Simulation summary

Pd replacing In (PdIn) in cubic indium aluminum phosphide (InAl$_{3}$P$_{4}$) (space group #215) (ordered phase of the alloy) was studied in HSE (remark: less sure for a partly filled d or f shell; the host's gap may be too narrow), where its (0/+1) level relative to the valence band maximum equals 0.37 eV, its (0/+1) level's depth below the conduction band minimum equals 2.03 eV, its (−1/0) level relative to the valence band maximum equals 1.07 eV, its (−1/0) level's depth below the conduction band minimum equals 1.33 eV, its (−2/−1) level relative to the valence band maximum equals 1.84 eV and its (−2/−1) level's depth below the conduction band minimum equals 0.56 eV.

Within GGA-PBEsol, the band of the rock of CH3 bonded to Al (mixed with the rock of CH3 bonded to Al and Ru; the lower in wavenumber of 2 such; one mode per cell) at the reacting site after the step AlMe3 → AlMe2* + Me* on Ru(0001) with a (2×2) O adlayer at quarter-monolayer coverage in hcp hollows (supercell cross-section 1.0 nm²) (remark: such values missed their lab check in r2SCAN+rVV10; the product may have lower forms) is found to have a band position (harmonic approximation) of 640 1/cm.

Within G0W0@ωB97X-D3(BJ)//ωB97X-D3(BJ), gaseous HC3N (name: cyanoacetylene) (remark: not checked against measurements) is found to have an ionization energy of occupied level 5, counted from the highest, degenerate levels grouped of 22.1 eV, an ionization energy of occupied level 6, counted from the highest, degenerate levels grouped of 26.0 eV and an ionization energy of occupied level 7, counted from the highest, degenerate levels grouped of 29.3 eV.

Within ωB97M-V/SMD//B3LYP-D4 with no outer waters, the uncharged aqueous species [ReO$_{3}$(C$_{3}$H$_{3}$O$_{4}$)(H$_{2}$O)$_{2}$] (distorted octahedral, singlet, ligand bound by 1 carboxyl O, protonated at carboxyl O; ligand, in any protonation state: malonate) is found to have a Re charge in Knizia's intrinsic atomic orbital scheme of 2.19 e, an intrinsic atomic orbital charge on the malonate ligand of -0.49 e, a mean IAO charge per oxido ligand of -0.63 e, an average IAO charge per water ligand of 0.11 e and an IAO charge on the most positive H of 0.437 e.